S solute atom at a CSL interface of Cu(111) and Mo(110), most stable site, 1 solute atom per 1.11 nm² of interface area, commensurate at 10:8 surface cells, rotation 5.3°, ε(Mo) = 0.3% and -1.7% by r²SCAN (remark: an idealized interface, with no sites tried inside the Mo) => shortest S-Cu distance from the solute 2.33 Å, shortest S-Mo distance from the solute 2.43 Å, Bader charge of the S solute -0.89 e, Voronoi volume of the S solute 13.1 Å³